Relaxed structures from a DFT study of Ta substituting for Si at the coincidence interface of Si-terminated CoSi2(111) with N-terminated WC-type TaN(0001)

They can include metastable forms and reference structures, such as a clean host or a free molecule. Learned potentials proposed many of the starting structures, and made any amorphous part.

A periodic cell (Co35N48Si69Ta37), relaxed in r2SCAN with the first 45 atoms held:
189
Lattice="9.3964 3.255 0 -7.5171 6.51 0 -0.7754 0.2275 25.0582" pbc="T T T"
Ta 1.243 6.477 20.294
Ta -1.62 7.061 20.345
Ta -4.402 7.584 20.32
Ta 0.317 9.251 20.282
Ta 0.34 1.654 20.4
Ta -2.516 2.176 20.389
Ta 5.021 3.206 20.403
Ta 2.19 3.766 20.399
Ta -0.641 4.386 20.411
Ta -3.502 4.877 20.402
Ta -6.312 5.417 20.385
Ta 4.037 5.917 20.4
N -1.221 1.073 21.616
N 5.325 4.849 21.649
N 1.466 8.096 21.562
N -2.223 3.815 21.657
N -5.101 4.271 21.656
N -0.349 6.086 21.668
N -5.903 7.038 21.727
N -1.121 8.677 21.718
N 3.455 2.626 21.77
N 0.604 3.313 21.799
N 2.375 5.402 21.755
N -3.159 6.54 21.75
Si 0.085 7.573 22.545
Si -4.241 7.507 22.83
Si 1.646 4.193 22.98
Si -0.588 0.895 23.198
Si -2.207 4.074 23.346
Si 5.314 4.475 23.313
Si 3.679 7.435 23.266
Co -2.213 6.383 23.612
Co -6.064 6.495 23.664
Co 6.92 2.899 23.793
Co 3.489 3.047 23.754
Co 1.75 6.306 23.801
Co -0.223 3.015 23.899
Co -4.011 3.235 24.411
Si -0.274 5.268 24.539
Si -4.089 5.486 24.519
Si 1.522 8.485 24.531
Si -2.158 1.924 24.7
Si 1.625 2.029 24.684
Si 3.479 5.184 24.723
Si -2.314 8.387 24.719
Si -5.2 6.038 0.99
Si -1.37 5.997 0.983
Si 2.359 6.013 1.034
Si 0.429 9.219 1.044
Si 0.492 2.742 1.107
Si 4.224 2.762 1.091
Si 6.1 5.883 1.449
Co -3.282 4.871 1.69
Co 0.477 4.923 1.776
Co 2.344 8.181 1.762
Co -1.374 1.595 1.896
Co 2.376 1.639 1.862
Co 4.185 4.888 1.931
Co -1.441 8.122 1.867
Si 0.514 0.547 2.635
Si -1.368 3.823 2.608
Si 2.316 3.801 2.648
Si -3.298 7.016 2.614
Si 0.479 7.073 2.589
Si 4.198 7.102 2.628
Si 6.105 3.744 2.684
Si -3.268 4.85 4.084
Si 0.502 4.86 4.114
Si 2.376 8.139 4.11
Si -1.392 1.582 4.187
Si 2.368 1.611 4.16
Si 4.239 4.852 4.21
Si -1.396 8.099 4.162
Co 0.502 0.528 4.932
Co -1.374 3.76 4.884
Co 2.366 3.769 4.943
Co -3.289 7.007 4.894
Co 0.521 7.024 4.87
Co 4.248 7.047 4.925
Co 6.116 3.756 4.952
Si -1.387 5.944 5.584
Si 0.5 9.189 5.648
Si 0.503 2.681 5.728
Si 4.249 2.66 5.723
Si -5.152 5.939 5.722
Si 2.385 5.946 5.698
Si 6.128 5.938 5.674
Si 0.527 7.036 7.14
Si 0.512 0.509 7.206
Si -1.383 3.703 7.154
Si 2.445 3.715 7.211
Si 6.142 3.719 7.225
Si -3.301 7.011 7.186
Si 4.271 6.993 7.226
Co -1.417 5.936 7.844
Co 0.526 9.154 7.934
Co 2.403 5.863 8.046
Co 6.186 5.891 7.983
Co 4.273 2.645 8.082
Co 0.579 2.662 8.118
Co -5.172 5.927 8.065
Si 0.417 4.895 8.367
Si -3.257 4.826 8.637
Si -1.337 1.523 8.763
Si 4.348 4.816 8.813
Si -1.369 8.042 8.751
Si 2.371 8.052 8.8
Si 2.483 1.541 8.863
Si -1.281 5.758 10.107
Si 0.473 9.097 10.132
Si 0.656 2.215 10.318
Si -3.03 2.577 10.252
Si 2.61 5.928 10.283
Si 4.352 2.648 10.377
Co 0.872 4.494 10.435
Si -5.17 5.928 10.351
Co -3.165 4.738 10.834
Co -1.304 1.341 11.125
Co 4.475 4.918 11.132
Co -1.232 7.95 11.063
Co 2.109 7.928 11.148
Co 2.55 1.522 11.493
Si -3.094 6.807 11.605
Si 4.281 7.14 11.648
Si 0.415 6.381 11.675
Ta -0.856 3.622 11.937
Si 6.176 3.662 11.98
Si 2.564 4.057 12.041
Si -7.404 6.569 12.297
N -1.218 1.085 13.116
N 3.248 2.771 13.142
N 5.328 4.799 13.119
N -1.252 8.764 13.084
N -0.296 5.977 13.226
N -6.037 7.124 13.175
N 1.621 8.254 13.153
N -2.239 3.857 13.293
N -5.037 4.3 13.3
N 2.453 5.333 13.293
N -3.152 6.523 13.282
N 0.527 3.31 13.353
Ta -2.539 2.169 14.518
Ta 4.942 3.232 14.507
Ta 4.053 5.923 14.541
Ta 1.266 6.542 14.525
Ta -1.582 7.098 14.494
Ta -4.454 7.618 14.508
Ta 0.285 9.228 14.514
Ta 0.266 1.668 14.602
Ta 2.113 3.791 14.645
Ta -0.668 4.397 14.637
Ta -3.474 4.896 14.56
Ta -6.255 5.425 14.569
N -1.292 1.099 16.024
N 3.41 2.706 16.029
N -2.234 3.801 16.047
N -5.035 4.325 16.028
N 5.299 4.871 16.01
N 2.486 5.43 16.04
N -0.328 6.008 16.018
N -3.159 6.528 15.996
N -5.979 7.068 16.029
N 1.552 8.148 16.006
N -1.284 8.692 15.987
N 0.577 3.267 16.087
Ta 1.232 6.517 17.439
Ta -1.596 7.062 17.433
Ta -4.41 7.595 17.445
Ta 0.288 9.233 17.426
Ta 0.284 1.635 17.484
Ta -2.536 2.175 17.467
Ta 4.988 3.257 17.45
Ta 2.168 3.799 17.493
Ta -0.663 4.352 17.497
Ta -3.476 4.883 17.47
Ta -6.285 5.426 17.456
Ta 4.052 5.962 17.469
N 1.547 8.138 18.845
N -1.266 1.107 18.885
N 3.437 2.709 18.9
N 0.605 3.271 18.928
N -2.223 3.81 18.925
N -5.048 4.33 18.912
N 5.307 4.867 18.913
N 2.49 5.409 18.892
N -0.346 5.985 18.874
N -3.16 6.503 18.88
N -5.98 7.048 18.896
N -1.273 8.681 18.863

A periodic cell (Co35N48Si69Ta37), relaxed in r2SCAN with the first 45 atoms held:
189
Lattice="9.3964 3.255 0 -7.5171 6.51 0 -0.7754 0.2275 25.0582" pbc="T T T"
Ta 1.243 6.477 20.294
Ta -1.62 7.061 20.345
Ta -4.402 7.584 20.32
Ta 0.317 9.251 20.282
Ta 0.34 1.654 20.4
Ta -2.516 2.176 20.389
Ta 5.021 3.206 20.403
Ta 2.19 3.766 20.399
Ta -0.641 4.386 20.411
Ta -3.502 4.877 20.402
Ta -6.312 5.417 20.385
Ta 4.037 5.917 20.4
N -1.221 1.073 21.616
N 5.325 4.849 21.649
N 1.466 8.096 21.562
N -2.223 3.815 21.657
N -5.101 4.271 21.656
N -0.349 6.086 21.668
N -5.903 7.038 21.727
N -1.121 8.677 21.718
N 3.455 2.626 21.77
N 0.604 3.313 21.799
N 2.375 5.402 21.755
N -3.159 6.54 21.75
Si 0.085 7.573 22.545
Si -4.241 7.507 22.83
Si 1.646 4.193 22.98
Si -0.588 0.895 23.198
Si -2.207 4.074 23.346
Si 5.314 4.475 23.313
Si 3.679 7.435 23.266
Co -2.213 6.383 23.612
Co -6.064 6.495 23.664
Co 6.92 2.899 23.793
Co 3.489 3.047 23.754
Co 1.75 6.306 23.801
Co -0.223 3.015 23.899
Co -4.011 3.235 24.411
Si -0.274 5.268 24.539
Si -4.089 5.486 24.519
Si 1.522 8.485 24.531
Si -2.158 1.924 24.7
Si 1.625 2.029 24.684
Si 3.479 5.184 24.723
Si -2.314 8.387 24.719
Si -1.409 6.022 0.987
Si 2.314 6.037 1.032
Si -5.238 6.058 0.988
Si 0.383 9.249 1.049
Si 0.444 2.773 1.108
Si 4.181 2.78 1.095
Si 6.017 5.92 1.454
Co -3.326 4.908 1.693
Co 0.424 4.951 1.783
Co 2.294 8.212 1.761
Co -1.446 1.637 1.894
Co 2.318 1.662 1.864
Co 4.119 4.903 1.937
Co -1.489 8.156 1.873
Si 0.438 0.583 2.633
Si -1.437 3.856 2.629
Si -3.354 7.057 2.618
Si 0.424 7.107 2.586
Si 4.136 7.135 2.617
Si 2.246 3.827 2.662
Si 6.035 3.782 2.708
Si -3.365 4.912 4.081
Si 0.382 4.912 4.117
Si 2.277 8.193 4.107
Si -1.522 1.64 4.194
Si 2.253 1.662 4.164
Si 4.11 4.896 4.215
Si -1.504 8.174 4.175
Co 0.366 0.592 4.938
Co -1.505 3.81 4.917
Co -3.395 7.08 4.901
Co 0.411 7.095 4.864
Co 4.158 7.096 4.894
Co 2.223 3.809 4.96
Co 5.981 3.828 5
Si -1.486 6.008 5.572
Si -5.282 6.002 5.671
Si 2.268 6.007 5.662
Si 0.367 9.253 5.681
Si 0.354 2.736 5.767
Si 4.105 2.738 5.755
Si 6.004 5.996 5.754
Si 0.398 7.113 7.142
Si 0.295 0.597 7.231
Si -1.533 3.786 7.194
Si 2.227 3.79 7.226
Si -3.471 7.144 7.181
Si 4.104 7.069 7.171
Si 5.943 3.822 7.282
Co -1.529 6.058 7.82
Co -5.379 5.994 7.982
Co 2.288 5.974 7.971
Co 0.317 9.234 7.99
Co 0.323 2.748 8.185
Co 4.029 2.736 8.168
Co 5.969 6.01 8.16
Si -3.405 5.008 8.39
Si 0.337 4.993 8.453
Si -1.587 8.144 8.806
Si 2.161 8.089 8.788
Si -1.553 1.576 8.86
Si 2.185 1.571 8.887
Si 4.09 4.878 8.883
Si -1.52 5.832 10.087
Si -5.441 5.86 10.23
Si 0.298 9.102 10.219
Si 2.24 5.83 10.251
Si 5.984 5.672 10.407
Si 0.362 2.314 10.451
Co -3.439 4.654 10.493
Co 0.362 4.511 10.568
Ta 3.935 2.645 10.654
Co -1.488 7.995 11.127
Co -1.532 1.367 11.206
Co 1.97 7.876 11.169
Co 2.15 1.239 11.409
Co 4.094 4.969 11.495
Si -1.649 3.692 11.587
Si -3.32 6.606 11.596
Si 4.154 7.224 11.648
Si 0.19 6.438 11.675
Si 6.049 3.635 12.03
Si 1.875 3.881 12.2
Si -7.466 6.585 12.272
N 3.266 2.755 13.075
N -1.259 8.742 13.141
N -1.192 1.051 13.173
N 5.316 4.787 13.181
N 2.467 5.287 13.23
N -6.045 7.057 13.186
N 1.621 8.248 13.152
N -2.117 3.802 13.251
N -5.013 4.323 13.295
N -0.273 6.014 13.273
N -3.151 6.47 13.284
N 0.669 3.299 13.356
Ta -2.497 2.161 14.511
Ta 4.956 3.216 14.546
Ta -3.438 4.86 14.54
Ta 4.074 5.914 14.53
Ta 1.292 6.54 14.519
Ta -1.573 7.08 14.515
Ta -4.424 7.591 14.495
Ta 0.299 9.215 14.534
Ta 0.309 1.67 14.586
Ta -0.61 4.371 14.563
Ta -6.243 5.414 14.57
Ta 2.198 3.781 14.682
N -1.267 1.093 16.02
N -2.194 3.788 16.018
N -5.013 4.314 16.018
N 5.317 4.866 16.012
N 2.515 5.433 16.044
N -0.309 5.984 16.006
N -3.144 6.505 15.995
N -5.962 7.059 16.028
N 1.567 8.14 16.01
N -1.269 8.68 16.004
N 3.442 2.684 16.05
N 0.612 3.263 16.082
Ta 1.245 6.51 17.436
Ta -1.581 7.048 17.434
Ta -4.397 7.581 17.445
Ta 0.302 9.226 17.43
Ta 0.299 1.63 17.479
Ta -2.518 2.172 17.459
Ta 5.004 3.249 17.462
Ta 2.185 3.792 17.5
Ta -0.645 4.344 17.476
Ta -3.458 4.872 17.46
Ta -6.271 5.419 17.455
Ta 4.07 5.959 17.47
N 1.556 8.134 18.845
N -1.256 1.105 18.884
N 3.446 2.703 18.903
N 0.612 3.268 18.925
N -2.211 3.808 18.919
N -5.039 4.328 18.911
N 5.317 4.865 18.913
N 2.498 5.408 18.893
N -0.337 5.976 18.87
N -3.153 6.495 18.88
N -5.972 7.044 18.896
N -1.265 8.674 18.866

A slab (Co35N48Si69Ta37), relaxed in r2SCAN with the first 45 atoms held:
189
Lattice="9.3964 3.255 0 -7.5171 6.51 0 0 0 36.38" pbc="T T F"
Ta 7.834 2.741 13.385
Ta 1.243 6.477 13.397
Ta -1.62 7.061 13.447
Ta -4.402 7.584 13.423
Ta 0.34 1.654 13.502
Ta 5.021 3.206 13.506
Ta 2.19 3.766 13.502
Ta -0.641 4.386 13.514
Ta -3.502 4.877 13.504
Ta 6.88 5.431 13.491
Ta 4.037 5.917 13.502
Ta 3.084 8.672 13.487
N -1.221 1.073 14.719
N 1.466 8.096 14.665
N -2.223 3.815 14.759
N 5.325 4.849 14.752
N -0.349 6.086 14.77
N -5.903 7.038 14.83
N 4.295 7.526 14.759
N -1.121 8.677 14.821
N 3.455 2.626 14.873
N 0.604 3.313 14.901
N 2.375 5.402 14.858
N -3.159 6.54 14.853
Si 0.085 7.573 15.648
Si -4.241 7.507 15.932
Si 1.646 4.193 16.083
Si -0.588 0.895 16.301
Si -2.207 4.074 16.448
Si 5.314 4.475 16.415
Si 3.679 7.435 16.369
Co -2.213 6.383 16.715
Co -6.064 6.495 16.767
Co 6.92 2.899 16.895
Co 3.489 3.047 16.857
Co 1.75 6.306 16.904
Co -0.223 3.015 17.001
Co 5.385 6.49 17.513
Si -0.274 5.268 17.642
Si -4.089 5.486 17.621
Si 1.522 8.485 17.634
Si -2.158 1.924 17.802
Si 5.203 1.877 17.822
Si 1.625 2.029 17.787
Si 3.479 5.184 17.825
Ta -0.958 2.717 5.387
N -1.268 1.102 6.303
N 0.595 3.251 6.308
N -2.201 3.787 6.311
N 1.518 0.565 6.504
N 6.262 2.193 6.483
N 3.396 2.711 6.493
N 5.34 4.893 6.513
N 2.465 5.402 6.489
N -0.339 5.926 6.498
N -3.139 6.475 6.489
N 4.394 7.584 6.497
N 1.54 8.169 6.477
Ta 4.98 3.254 7.55
Ta 1.23 6.519 7.527
Ta -1.579 7.057 7.534
Ta -4.402 7.577 7.54
Ta 3.124 8.673 7.542
Ta 7.817 2.751 7.595
Ta 2.14 3.782 7.614
Ta -3.435 4.85 7.617
Ta 4.047 5.951 7.555
Ta 0.307 1.617 7.703
Ta -0.643 4.352 7.707
Ta 6.859 5.418 7.707
N 1.546 0.54 9.145
N 6.247 2.166 9.119
N 3.427 2.715 9.134
N 8.128 4.348 9.148
N 2.496 5.41 9.131
N -0.335 5.961 9.139
N -3.159 6.497 9.129
N 4.37 7.59 9.136
N 1.545 8.133 9.114
N 0.605 3.252 9.157
N -2.209 3.792 9.159
N 5.307 4.879 9.156
Ta 3.115 1.079 10.546
Ta 7.814 2.709 10.534
Ta 1.238 6.503 10.532
Ta -1.589 7.048 10.542
Ta 0.299 1.628 10.585
Ta 4.995 3.25 10.561
Ta 2.182 3.792 10.568
Ta -0.647 4.34 10.591
Ta -3.472 4.876 10.572
Ta 6.87 5.426 10.592
Ta 4.054 5.959 10.57
Ta 3.114 8.671 10.551
N 1.551 8.131 11.948
N -1.254 1.104 11.995
N 6.248 2.165 11.972
N 3.439 2.707 12.001
N 0.614 3.267 12.027
N -2.215 3.809 12.033
N 5.307 4.865 12.023
N 2.49 5.402 11.991
N -0.341 5.976 11.978
N -3.157 6.496 11.986
N -5.974 7.041 12
N 4.35 7.582 12.015
Si 3.427 3.013 19.248
Si 7.142 2.969 19.211
Si -5.998 6.29 19.152
Si -2.168 6.251 19.151
Si 1.559 6.271 19.193
Si -0.305 3.004 19.266
Si 5.276 6.147 19.615
Co -4.084 5.132 19.866
Co 1.536 8.442 19.931
Co 1.573 1.895 20.034
Co 5.273 1.873 20.038
Co -0.323 5.184 19.953
Co 3.375 5.136 20.097
Co 7.21 5.126 20.058
Si -0.3 0.814 20.8
Si -2.176 4.091 20.785
Si 1.505 4.061 20.82
Si -4.1 7.285 20.796
Si -0.33 7.337 20.771
Si 3.384 7.362 20.785
Si 5.299 4.009 20.853
Si 1.547 1.895 22.34
Si 5.298 1.883 22.342
Si -4.091 5.148 22.261
Si -0.333 5.163 22.295
Si 1.542 8.418 22.283
Si 3.41 5.145 22.379
Si 7.181 5.142 22.361
Co -0.335 0.807 23.096
Co -2.216 4.074 23.07
Co 1.527 4.065 23.114
Co 5.294 4.057 23.126
Co -4.097 7.295 23.087
Co -0.323 7.326 23.059
Co 3.426 7.341 23.073
Si 7.185 2.972 23.847
Si -2.203 6.237 23.828
Si 1.546 6.246 23.838
Si 5.301 6.243 23.847
Si -0.348 2.979 23.86
Si 3.411 2.962 23.864
Si -5.98 6.237 23.859
Si -0.336 0.817 25.401
Si -2.216 4.059 25.381
Si 1.546 4.057 25.41
Si 5.299 4.064 25.413
Si -4.102 7.316 25.396
Si -0.331 7.319 25.359
Si 3.429 7.323 25.382
Co 7.181 2.974 26.145
Co -2.21 6.231 26.128
Co 1.549 6.237 26.134
Co -0.339 2.987 26.172
Co 3.426 2.97 26.176
Co -5.982 6.23 26.17
Co 5.303 6.235 26.16
Si 1.54 1.89 26.933
Si 5.311 1.881 26.922
Si 3.419 5.145 26.93
Si 7.185 5.143 26.929
Si -4.092 5.154 26.921
Si -0.33 5.16 26.918
Si 1.535 8.397 26.922
Si 7.18 2.997 28.436
Si -2.23 6.224 28.422
Si 1.561 6.225 28.426
Si 3.462 2.947 28.476
Si -0.332 3.031 28.473
Si -6.023 6.213 28.473
Si 5.302 6.235 28.459
Co 1.539 1.892 29.21
Co 5.351 1.857 29.197
Co 3.431 5.133 29.218
Co -4.11 5.151 29.207
Co -0.33 5.212 29.194
Co 7.188 5.165 29.216
Co 1.49 8.372 29.197
Si -0.327 0.819 29.832
Si 1.55 4.044 29.831
Si -2.218 4.068 29.836
Si 5.306 4.064 29.841
Si -4.114 7.322 29.828
Si 3.427 7.313 29.836

A slab (Co35N48Si69Ta37), relaxed in r2SCAN with the first 45 atoms held:
189
Lattice="9.3964 3.255 0 -7.5171 6.51 0 0 0 36.38" pbc="T T F"
Ta 7.834 2.741 13.385
Ta 1.243 6.477 13.397
Ta -1.62 7.061 13.447
Ta -4.402 7.584 13.423
Ta 0.34 1.654 13.502
Ta 5.021 3.206 13.506
Ta 2.19 3.766 13.502
Ta -0.641 4.386 13.514
Ta -3.502 4.877 13.504
Ta 6.88 5.431 13.491
Ta 4.037 5.917 13.502
Ta 3.084 8.672 13.487
N -1.221 1.073 14.719
N 1.466 8.096 14.665
N -2.223 3.815 14.759
N 5.325 4.849 14.752
N -0.349 6.086 14.77
N -5.903 7.038 14.83
N 4.295 7.526 14.759
N -1.121 8.677 14.821
N 3.455 2.626 14.873
N 0.604 3.313 14.901
N 2.375 5.402 14.858
N -3.159 6.54 14.853
Si 0.085 7.573 15.648
Si -4.241 7.507 15.932
Si 1.646 4.193 16.083
Si -0.588 0.895 16.301
Si -2.207 4.074 16.448
Si 5.314 4.475 16.415
Si 3.679 7.435 16.369
Co -2.213 6.383 16.715
Co -6.064 6.495 16.767
Co 6.92 2.899 16.895
Co 3.489 3.047 16.857
Co 1.75 6.306 16.904
Co -0.223 3.015 17.001
Co 5.385 6.49 17.513
Si -0.274 5.268 17.642
Si -4.089 5.486 17.621
Si 1.522 8.485 17.634
Si -2.158 1.924 17.802
Si 5.203 1.877 17.822
Si 1.625 2.029 17.787
Si 3.479 5.184 17.825
N 1.542 0.548 6.513
N 6.242 2.172 6.504
N 3.427 2.716 6.516
N 0.609 3.262 6.521
N -2.211 3.803 6.524
N 8.124 4.349 6.513
N 5.307 4.886 6.523
N 2.492 5.427 6.514
N -0.333 5.969 6.507
N -3.156 6.51 6.512
N 4.364 7.598 6.52
N 1.545 8.142 6.5
Ta 3.112 1.078 7.578
Ta 0.295 1.626 7.587
Ta 7.812 2.709 7.565
Ta 4.995 3.249 7.584
Ta 2.178 3.792 7.588
Ta -0.644 4.336 7.591
Ta -3.465 4.875 7.592
Ta 6.874 5.423 7.594
Ta 4.058 5.961 7.593
Ta 1.237 6.503 7.567
Ta -1.587 7.045 7.571
Ta 3.113 8.674 7.578
N 1.546 0.539 9.144
N 6.243 2.166 9.133
N 3.429 2.708 9.148
N 8.127 4.347 9.145
N 2.493 5.413 9.145
N -0.334 5.957 9.137
N -3.154 6.499 9.143
N 1.551 8.132 9.128
N 0.609 3.253 9.154
N -2.212 3.794 9.157
N 5.308 4.878 9.156
N 4.368 7.585 9.152
Ta 7.815 2.714 10.536
Ta 1.236 6.502 10.54
Ta -1.587 7.046 10.549
Ta 3.113 1.078 10.553
Ta 0.297 1.63 10.57
Ta 4.996 3.251 10.568
Ta 2.177 3.79 10.571
Ta -0.647 4.336 10.576
Ta -3.468 4.873 10.576
Ta 6.873 5.427 10.578
Ta 4.056 5.958 10.577
Ta 3.114 8.673 10.558
N 1.54 0.534 12.001
N -1.255 1.105 11.991
N 6.249 2.165 11.976
N 3.439 2.707 12.006
N 0.612 3.267 12.024
N -2.214 3.808 12.03
N 5.311 4.867 12.024
N 2.49 5.401 11.996
N -0.342 5.971 11.979
N -3.158 6.495 11.992
N 4.35 7.582 12.02
N 1.55 8.13 11.952
Si -2.168 6.248 19.149
Si 7.143 2.963 19.21
Si -6 6.284 19.156
Si 1.558 6.265 19.193
Si -0.305 3.001 19.27
Si 3.428 3.006 19.254
Si 5.277 6.139 19.613
Co -4.085 5.123 19.858
Co 1.532 8.433 19.932
Co 1.573 1.888 20.035
Co 5.278 1.865 20.039
Co -0.325 5.184 19.955
Co 3.376 5.131 20.095
Co 7.21 5.12 20.056
Si -0.3 0.806 20.796
Si -2.177 4.087 20.779
Si 1.505 4.054 20.815
Si -4.099 7.276 20.79
Si -0.33 7.33 20.782
Si 3.383 7.355 20.78
Si 5.3 4.001 20.85
Si 1.546 1.883 22.347
Si 5.3 1.872 22.347
Si -4.099 5.139 22.25
Si -0.336 5.153 22.3
Si 1.543 8.403 22.288
Si 3.412 5.125 22.375
Si 7.185 5.137 22.359
Co -0.337 0.795 23.088
Co 5.303 4.048 23.12
Co -2.228 4.07 23.061
Co 1.527 4.053 23.104
Co -4.098 7.279 23.077
Co -0.322 7.314 23.083
Co 3.425 7.316 23.064
Si -2.202 6.225 23.847
Si -0.356 2.974 23.866
Si 3.417 2.95 23.867
Si 7.184 2.959 23.867
Si -5.981 6.214 23.865
Si 1.546 6.232 23.856
Si 5.3 6.23 23.853
Si -0.351 0.777 25.384
Si -2.242 4.07 25.371
Si 1.536 4.068 25.393
Si 5.339 4.061 25.407
Si -4.072 7.292 25.379
Si -0.328 7.304 25.394
Si 3.421 7.271 25.374
Co -0.385 2.979 26.174
Co 3.461 2.985 26.173
Co 7.19 2.951 26.171
Co -5.967 6.169 26.172
Co -2.203 6.224 26.154
Co 1.54 6.218 26.161
Co 5.305 6.219 26.164
Ta 1.544 1.875 27.022
Si 5.315 1.876 26.966
Si -4.076 5.125 26.956
Si -0.337 5.137 26.963
Si 3.424 5.144 26.962
Si 7.17 5.12 26.967
Si 1.548 8.373 26.968
Si -0.387 2.981 28.534
Si 3.472 2.989 28.535
Si 7.2 2.955 28.473
Si -5.966 6.158 28.534
Si -2.216 6.228 28.462
Si 1.538 6.203 28.467
Si 5.303 6.215 28.479
Co -4.068 5.123 29.249
Co 5.323 1.877 29.262
Co -0.348 5.141 29.259
Co 3.421 5.149 29.256
Co 7.163 5.114 29.259
Co 1.546 8.364 29.263
Co 1.544 1.872 29.378
Si -0.355 0.773 29.939
Si -2.214 4.036 29.927
Si 5.294 4.048 29.93
Si 1.538 4.07 29.934
Si -4.068 7.293 29.935
Si -0.333 7.299 29.922
Si 3.436 7.302 29.926

A slab (Co35N48Si69Ta37), relaxed in r2SCAN with the first 45 atoms held:
189
Lattice="9.3964 3.255 0 -7.5171 6.51 0 0 0 36.38" pbc="T T F"
Ta 7.834 2.741 13.385
Ta 1.243 6.477 13.397
Ta -1.62 7.061 13.447
Ta -4.402 7.584 13.423
Ta 0.34 1.654 13.502
Ta 5.021 3.206 13.506
Ta 2.19 3.766 13.502
Ta -0.641 4.386 13.514
Ta -3.502 4.877 13.504
Ta 6.88 5.431 13.491
Ta 4.037 5.917 13.502
Ta 3.084 8.672 13.487
N -1.221 1.073 14.719
N 1.466 8.096 14.665
N -2.223 3.815 14.759
N 5.325 4.849 14.752
N -0.349 6.086 14.77
N -5.903 7.038 14.83
N 4.295 7.526 14.759
N -1.121 8.677 14.821
N 3.455 2.626 14.873
N 0.604 3.313 14.901
N 2.375 5.402 14.858
N -3.159 6.54 14.853
Si 0.085 7.573 15.648
Si -4.241 7.507 15.932
Si 1.646 4.193 16.083
Si -0.588 0.895 16.301
Si -2.207 4.074 16.448
Si 5.314 4.475 16.415
Si 3.679 7.435 16.369
Co -2.213 6.383 16.715
Co -6.064 6.495 16.767
Co 6.92 2.899 16.895
Co 3.489 3.047 16.857
Co 1.75 6.306 16.904
Co -0.223 3.015 17.001
Co 5.385 6.49 17.513
Si -0.274 5.268 17.642
Si -4.089 5.486 17.621
Si 1.522 8.485 17.634
Si -2.158 1.924 17.802
Si 5.203 1.877 17.822
Si 1.625 2.029 17.787
Si 3.479 5.184 17.825
Ta -0.022 7.588 5.377
N -0.33 5.974 6.297
N 1.534 8.129 6.292
N -1.264 8.666 6.295
N 3.456 2.699 6.49
N 0.605 3.284 6.495
N -2.195 3.822 6.499
N 8.118 4.306 6.504
N 5.322 4.854 6.498
N 2.464 5.443 6.505
N -3.121 6.516 6.503
N -5.997 7.032 6.486
N 4.336 7.593 6.496
Ta 0.289 1.638 7.548
Ta 2.19 3.792 7.549
Ta -4.414 7.578 7.538
Ta -2.514 2.177 7.556
Ta 5.024 3.224 7.607
Ta -0.637 4.373 7.612
Ta -3.477 4.879 7.554
Ta 4.059 5.95 7.554
Ta 3.075 8.663 7.601
Ta 7.813 2.726 7.687
Ta 1.247 6.494 7.688
Ta -1.601 7.04 7.691
N 6.246 2.164 9.139
N 3.432 2.714 9.132
N 0.603 3.254 9.138
N -2.208 3.793 9.141
N 8.126 4.346 9.144
N 5.304 4.875 9.14
N 2.492 5.415 9.145
N -0.333 5.963 9.141
N -3.154 6.5 9.143
N -5.969 7.045 9.127
N 4.366 7.591 9.136
N 1.547 8.132 9.134
Ta 3.111 1.079 10.545
Ta 0.299 1.631 10.562
Ta 7.815 2.717 10.552
Ta 4.992 3.254 10.564
Ta 2.177 3.788 10.563
Ta -0.648 4.332 10.572
Ta -3.469 4.87 10.568
Ta 6.871 5.428 10.57
Ta 4.058 5.959 10.569
Ta 1.238 6.5 10.555
Ta -1.59 7.045 10.564
Ta 3.119 8.675 10.554
N 1.54 0.535 11.996
N -1.254 1.109 11.989
N 6.247 2.166 11.98
N 3.438 2.706 12.001
N 0.613 3.266 12.018
N -2.215 3.808 12.024
N 5.312 4.867 12.019
N 2.494 5.398 11.995
N -0.342 5.968 11.983
N -3.162 6.493 11.99
N 4.35 7.581 12.015
N 1.553 8.132 11.956
Si 3.427 3.013 19.248
Si 7.142 2.969 19.211
Si -5.998 6.291 19.152
Si -2.168 6.252 19.151
Si 1.559 6.272 19.193
Si -0.305 3.005 19.266
Si 5.276 6.148 19.615
Co -4.084 5.133 19.866
Co 1.536 8.443 19.931
Co 1.573 1.896 20.034
Co 5.273 1.874 20.038
Co -0.324 5.184 19.953
Co 3.375 5.137 20.097
Co 7.21 5.127 20.058
Si -0.3 0.815 20.8
Si -2.176 4.092 20.785
Si 1.505 4.061 20.82
Si -4.101 7.286 20.796
Si -0.33 7.338 20.771
Si 3.384 7.363 20.785
Si 5.299 4.01 20.853
Si 1.547 1.896 22.34
Si 5.298 1.884 22.342
Si -4.091 5.15 22.261
Si -0.333 5.164 22.295
Si 1.542 8.419 22.283
Si 3.41 5.147 22.379
Si 7.181 5.144 22.361
Co -0.335 0.809 23.095
Co -2.217 4.076 23.07
Co 1.527 4.066 23.114
Co 5.294 4.058 23.126
Co -4.098 7.296 23.087
Co -0.323 7.327 23.059
Co 3.425 7.342 23.073
Si 7.185 2.973 23.847
Si -2.203 6.238 23.828
Si 1.546 6.247 23.838
Si 5.301 6.244 23.847
Si -0.348 2.981 23.86
Si 3.41 2.963 23.864
Si -5.98 6.238 23.859
Si -0.337 0.819 25.401
Si -2.216 4.061 25.381
Si 1.546 4.059 25.41
Si 5.298 4.066 25.413
Si -4.102 7.317 25.396
Si -0.332 7.321 25.359
Si 3.429 7.325 25.382
Co 7.181 2.976 26.145
Co -2.211 6.233 26.127
Co 1.549 6.239 26.134
Co -0.339 2.989 26.171
Co 3.426 2.972 26.175
Co -5.982 6.232 26.17
Co 5.303 6.237 26.16
Si 1.539 1.892 26.933
Si 5.311 1.884 26.922
Si 3.419 5.147 26.93
Si 7.185 5.145 26.929
Si -4.092 5.156 26.921
Si -0.33 5.162 26.917
Si 1.535 8.399 26.922
Si 7.18 2.999 28.436
Si -2.231 6.226 28.422
Si 1.561 6.227 28.425
Si 3.462 2.95 28.476
Si -0.332 3.034 28.473
Si -6.023 6.215 28.473
Si 5.301 6.237 28.458
Co -2.209 1.912 29.216
Co 1.539 1.894 29.209
Co 5.35 1.86 29.197
Co 3.431 5.136 29.218
Co -4.11 5.153 29.207
Co -0.331 5.215 29.194
Co 1.49 8.375 29.197
Si -0.328 0.822 29.831
Si 1.549 4.046 29.831
Si -2.219 4.07 29.836
Si 5.306 4.067 29.841
Si -4.114 7.324 29.828
Si 3.426 7.316 29.836
